## (112̄0) 3R-AgInO₂ surface, thickness t = 8.2 Å
PET-OMat-S (machine-learned potential) results
surface energy: 0.82 J/m²

## Al2PAs (P3m1), (11-20) surface, 11.8 Å film
PBE results
remark: doubtful: it includes the strain energy of another functional's geometry
surface energy: 0.72 J/m²

## InGaS₃ (indium gallium sulfide) (R3c), (112̄0)-oriented surface, thickness t = 6.4 Å
optB88-vdW results
remark: doubtful: it includes the strain energy of another functional's geometry
surface energy: 0.48 J/m²

## Ga2AlAs3 (Imm2), (100) surface, 8.1 Å film
PBEsol+D3(BJ) results
remark: doubtful: it includes the strain energy of another functional's geometry
surface energy: 1.00 J/m²

## (112̄0) intermetallic FeCo₆ surface (R3̄m), thickness t = 6.1 Å
MEAM (force field) results
remark: doubtful: the cell isn't fully relaxed
surface energy: 2.14 J/m²

## (112̄0) CuPt-ordered GaAlAs₂ surface (R3m), thickness t = 8.0 Å
PBE results
remark: doubtful: it includes the strain energy of another functional's geometry
surface energy: 0.64 J/m²

## (001) C49 ZrSi₂ surface, thickness t = 5.5 Å
LDA results
remark: doubtful: it includes the strain energy of another functional's geometry
surface energy: 1.93 J/m²

## (110) B1 NaH surface, thickness t = 3.4 Å
revPBE+D3 results
remark: doubtful: it includes the strain energy of another functional's geometry
surface energy: 0.70 J/m²